At the MS-PBEl level, ordered Ta0.5Nb0.5 (Cmme) shows a volume per atom of 17.8 Å³/atom.

According to HSE, CaAl2O4 (monocalcium aluminate) (P2_1/m) (uniaxial [100] strain of -1.2%) has a theoretical E_gap of 6.88 eV.

At the GGA-PBEsol level, SnHf3 (P6_3/mmc) shows an electronic density of states near the Fermi level (within about 0.2 eV) of 0.737 states/eV per atom.

According to PET-OMAD-S (machine-learned potential), BiSnInAu3 (R3) (remark: without LO-TO splitting) has a highest phonon wavenumber at q = 0 (without LO–TO splitting) of 154 cm⁻¹.

According to LDA, SiSe2 (silicon diselenide) (Ibam) (under 6 GPa) has a lowest Γ-point phonon frequency excluding acoustic modes (imaginary reported as negative) of 90.59 cm⁻¹.

According to GGA-PBEsol, Al8Pt3Hg (Pm-3m) has an enthalpy of formation of -0.66 eV atom⁻¹.

At the GGA-PBEsol level, BaSnN2 (I-42d) shows an enthalpy of formation of -0.41 eV atom⁻¹.

At the HSE level, GaIn2Ir3Fe3Ti3 (Imm2) shows a volume per atom of 14.2 Å³/atom.

According to LDA, GaAlSc2N4 (C2/m) has a direction-averaged hole mass m_h (harmonic mean) of 0.578 m0.

According to r2SCAN+rVV10, Li2Bi2O2SSe (P4mm) has a volume per atom of 16.9 Å³/atom.

According to rVV10, V3S2 (I4/mmm) (same cell size and shape as Ta3S2) has an electronic density of states near the Fermi level (within about 0.2 eV) of 1.004 states/eV per atom.

At the r2SCAN+D4 level, AgLaCs2I6 (P-3m1) shows an average ε_∞ of 3.717, a long-wavelength index of refraction (isotropic average) of 1.928 and a refractive index difference n_e − n_o of 0.038.